Simulation summary

Task: estimate the r2SCAN ΔSCF on r2SCAN+rVV10 geometries result for a surface Si atom (bonded to 4 Si; 2.4 Å below the surface's top heavy atom; one of 9 alike) of (111) face of silicon whose topmost atoms each carry a single fluorine atom (remark: an idealized termination).
Answer: Si 2p3/2 photoelectron peak position on a vacuum-referenced binding-energy scale calibrated with one experimental line 105.70 eV, Si 2p3/2 CLS relative to the substrate component -0.28 eV, initial-state contribution to the Si 2p3/2 core-level shift relative to the substrate peak -0.43 eV and final-state term of ΔEB(Si 2p3/2) relative to the substrate peak 0.15 eV

Q: What does r2SCAN ΔSCF on r2SCAN+rVV10 geometries give for a surface Si atom (bonded to 4 Ni and Si, and to Cl of the adsorbate; 0.1 Å below the adsorbate-free surface's top heavy atom) beside intact adsorbed SiMeCl3 on bare NiSi(010), in the setting Pnma, whose b is the shortest axis (coverage 0.89 per nm²) (remark: its lab check passed, but had no case like this; the thin slab distorts; the surface is metastable, as it has a lower form; at best metastable, as a reacted form is lower)?
A: The binding energy Eb of the silicon 2p3/2 level with respect to the Fermi energy after calibration to one experimental line is 99.93 eV, the Si 2p3/2 CLS relative to the substrate component is 0.36 eV, the initial-state contribution to the Si 2p3/2 core-level shift relative to the substrate peak is 0.34 eV and the final-state term of ΔEB(Si 2p3/2) relative to the substrate peak is 0.02 eV.

Task: estimate the PBEsol ΔSCF on r2SCAN+rVV10 geometries result for a Si atom (in C2H6ClSi; bonded to 2 C and Cl, and to O of the surface) of reacted SiMe2Cl2 (split into C2H6ClSi (on O) and Cl (with no bond to the surface)) on amorphous Al2O3 with a surface OH density of 7.2 nm⁻² (coverage 0.90 per nm²) (remark: its lab check passed, but had no case like this; one small patch, and a learned potential made the glass; the surface is metastable, as it has a lower form; other products may be lower).
Answer: silicon 2p3/2 ionisation energy referred to the adsorbate-free surface's vacuum level after calibration against a single measured line 107.05 eV

Q: What does r2SCAN ΔSCF on r2SCAN+rVV10 geometries give for a surface Si atom (bonded to 3 O, and to F of the adsorbate; 2.3 Å below the adsorbate-free surface's top heavy atom) beside reacted NF3 (split into CH3F2N (with CH3 from the slab, with no bond to the surface) and F (on Si)) on low-cristobalite SiO2(101) with surface Si–CH3 species at an areal density of 4.9 nm⁻² (coverage 0.61 per nm²) (remark: its lab check passed, but had no case like this; other products may be lower)?
A: The silicon 2p3/2 ionisation energy referred to the adsorbate-free surface's vacuum level after calibration against a single measured line is 108.12 eV, the Si 2p3/2 CLS relative to the substrate component is 0.66 eV, the initial-state contribution to the Si 2p3/2 core-level shift relative to the substrate peak is 0.40 eV and the final-state term of ΔEB(Si 2p3/2) relative to the substrate peak is 0.26 eV.

Q: What does r2SCAN ΔSCF on r2SCAN+rVV10 geometries give for a surface Si atom (bonded to 3 Co and 2 Si, and to Co of the adsorbate; level with the adsorbate-free surface's top heavy atom) beside reacted Co2(CO)8 (split into 2 × C4CoO4 (on Co and Si)) on pristine CoSi2(111) terminated by a complete Si–Co–Si triple layer (coverage 0.91 per nm²) (remark: its lab check passed, but had no case like this; other products may be lower)?
A: The binding energy Eb of the silicon 2p3/2 level with respect to the Fermi energy after calibration to one experimental line is 99.06 eV, the Si 2p3/2 CLS relative to the substrate component is -0.33 eV, the initial-state contribution to the Si 2p3/2 core-level shift relative to the substrate peak is -0.24 eV and the final-state term of ΔEB(Si 2p3/2) relative to the substrate peak is -0.09 eV.

Q: What does RPBE ΔSCF on r2SCAN+rVV10 geometries give for a surface Si atom (bonded to 2 Si and 4 Ti, and to C of the adsorbate; 0.1 Å above the adsorbate-free surface's top heavy atom) beside intact adsorbed EtCOOH on pristine C54 TiSi2(001) (coverage 0.64 per nm²) (remark: its lab check passed, but had no case like this; the thin slab distorts; the surface is metastable, as it has a lower form; a bond of the surface opens)?
A: The binding energy Eb of the silicon 2p3/2 level with respect to the Fermi energy after calibration to one experimental line is 99.40 eV and the Si 2p3/2 CLS relative to the substrate component is 0.32 eV.

Q: What does r2SCAN ΔSCF on r2SCAN+rVV10 geometries give for a Si atom (bonded to 3 H and N; one of 2 alike) of intact adsorbed trisilylamine on bare TiN(100) (coverage 0.86 per nm²) (remark: its lab check passed, but had no case like this; at best metastable, as a reacted form is lower)?
A: The binding energy Eb of the silicon 2p3/2 level with respect to the Fermi energy after calibration to one experimental line is 102.25 eV.

Task: estimate the RPBE ΔSCF on r2SCAN+rVV10 geometries result for a Si atom (in C6H15NSi; bonded to 2 H and N, and to 3 W of the surface) of reacted SiH3(NiPr2) (split into C6H16NSi (on W) and H (on W)) on bare W(110) (coverage 0.88 per nm²) (remark: its lab check passed, but had no case like this; other products may be lower).
Answer: binding energy Eb of the silicon 2p3/2 level with respect to the Fermi energy after calibration to one experimental line 100.41 eV

Q: What does HSE06 ΔSCF on r2SCAN+rVV10 geometries give for a surface Si atom (bonded to 3 N, and to Cl of the adsorbate; 0.2 Å below the adsorbate-free surface's top heavy atom) beside reacted AlMe2Cl (split into Al (on N), 2 × CH3 (on Si) and Cl (on Si)) on bare β-Si3N4(0001) (coverage 0.67 per nm²) (remark: its lab check passed, but had no case like this; the surface is metastable, as it has a lower form; other products may be lower)?
A: The silicon 2p3/2 ionisation energy referred to the adsorbate-free surface's vacuum level after calibration against a single measured line is 107.86 eV and the Si 2p3/2 CLS relative to the substrate component is 1.05 eV.

Task: estimate the HSE06 ΔSCF on r2SCAN+rVV10 geometries result for a surface Si atom (bonded to H, Si and Ge, and to O of the adsorbate; level with the adsorbate-free surface's top heavy atom) beside reacted AlMe2(OiPr) (inserted into a surface Ge-Si bond) on H-terminated Si0.5Ge0.5(100)-(2×1) (one H per dimer atom) (coverage 0.82 per nm²) (remark: its lab check passed, but had no case like this; one random arrangement of the alloy; other products may be lower).
Answer: silicon 2p3/2 ionisation energy referred to the adsorbate-free surface's vacuum level after calibration against a single measured line 105.36 eV and Si 2p3/2 CLS relative to the substrate component 1.36 eV